Computed values

Q: What does r²SCAN on r²SCAN+rVV10 geometries give for a polar o-phase (Pca21) Hf₀.₅Zr₀.₅O₂ (110) film with 4 layers of metal ions and vacuum on both sides (polar axis c, Hf and Zr in alternate planes, bare) (remark: not checked against measurements; it may have no barrier to the lower form; only metastable)?
A: The E_surf (mean of both faces) is 1.65 J/m², the energy difference E − Em (m: bulk monoclinic P21/c phase) is 1000.2 meV per cation and the absolute vacuum-level difference between the two surfaces is 0.00 eV.